Simulation summary

Q: What does r²SCAN ΔSCF on r²SCAN+rVV10 geometries give for a surface Ga atom (bonded to 5 O; 4.3 Å below the adsorbate-free surface's top heavy atom) beside intact adsorbed SiF4 on InGaZnO4 (amorphous, 6.9 surface OH per nm²) (areal coverage of 0.86 per square nanometer) (remark: its lab check passed, but had no case like this; one small patch, and a learned potential made the glass; the surface is metastable, as it has a lower form; a bond of the surface opens)?
A: The binding energy offset of the gallium 2p3/2 photoemission peak from the substrate's own peak is 0.22 eV, the ΔBE_initial(Ga 2p3/2) vs. substrate peak is 0.05 eV and the Ga 2p3/2 XPS shift due to final-state effects, measured from the substrate's own peak is 0.17 eV.